With DFT-r2SCAN, we obtain for an H atom (of a hydroxyl; nearest O at 0.975 and 1.80 Å; its O has Zn at 2.10 Å (which has 5 O), In at 2.12 Å (6 O), In at 2.25 Å (6 O)) at interstitial H (charge -1; as a hydroxyl; nearest metals Zn at 2.1 Å, Ga at 2.4 Å, In at 2.5 Å, Zn at 2.6 Å and Zn at 2.7 Å) in amorphous-phase InGaZnO₄ (remark: such values missed their lab check, which had only other elements; a learned potential made the glass; metals trap two of the electrons, and in HSE06 such forms are almost never as stable as charge +1; includes a lasting rearrangement of the glass) a quadrupole coupling C_Q of ²H of 0.247 MHz and a field-gradient asymmetry η of 0.11.